Task: estimate the PBEsol result for a cubic SrReF6(0 0 1) slab (space group Fm-3m, No. 225) (13.0 Å thin film).
Answer: ionization energy 5.13 eV